Within r²SCAN, BaCa2Pd9 (R-3m) is found to have a reflectivity for light of wavelength 450 nm of 50 %, a reflectivity for light of wavelength 550 nm of 57 %, a reflectivity for light of wavelength 633 nm of 58 % and a reflectivity for light of wavelength 650 nm of 57 %.

MgZr6Zn5 (Immm) was studied in r²SCAN, where its reflectivity for light of wavelength 450 nm equals 56 %, its reflectivity for light of wavelength 550 nm equals 57 %, its reflectivity for light of wavelength 633 nm equals 57 % and its reflectivity for light of wavelength 650 nm equals 56 %.

Within r²SCAN+rVV10, Bi3GaBa (Pmn2_1) is found to have a reflectivity for light of wavelength 450 nm of 51 %, a reflectivity for light of wavelength 550 nm of 50 %, a reflectivity for light of wavelength 633 nm of 50 % and a reflectivity for light of wavelength 650 nm of 51 %.

Y4N3S (P63/mmc) was studied in r²SCAN, where its reflectivity for light of wavelength 450 nm equals 18 %, its reflectivity for light of wavelength 550 nm equals 8 %, its reflectivity for light of wavelength 633 nm equals 21 % and its reflectivity for light of wavelength 650 nm equals 29 %.

Within r²SCAN, Cu2PdZr2 (P4/mbm) is found to have a reflectivity for light of wavelength 450 nm of 47 %, a reflectivity for light of wavelength 550 nm of 41 %, a reflectivity for light of wavelength 633 nm of 52 % and a reflectivity for light of wavelength 650 nm of 53 %.

Within r²SCAN, Pd4ZrSc2Si4 (Immm) is found to have a reflectivity for light of wavelength 450 nm of 46 %, a reflectivity for light of wavelength 550 nm of 48 %, a reflectivity for light of wavelength 633 nm of 50 % and a reflectivity for light of wavelength 650 nm of 50 %.

Within r²SCAN, CuCoIrS4 (Imma) is found to have a reflectivity for light of wavelength 450 nm of 33 %, a reflectivity for light of wavelength 550 nm of 39 %, a reflectivity for light of wavelength 633 nm of 38 % and a reflectivity for light of wavelength 650 nm of 37 %.

InAu2Sc (P4/mmm) was studied in r²SCAN, where its reflectivity for light of wavelength 450 nm equals 51 %, its reflectivity for light of wavelength 550 nm equals 54 %, its reflectivity for light of wavelength 633 nm equals 61 % and its reflectivity for light of wavelength 650 nm equals 63 %.